GeSi3 (space group #160), under biaxial strain of -1.5% in the (0001) plane / LDA / volume: 19.6 Å³/atom
wurtzite GaSb (space group P63mc) / r2SCAN / elastic Debye temperature: 263.8 K; vs experiment: GaSb (F-43m): Debye temperature = 265 K (bulk value)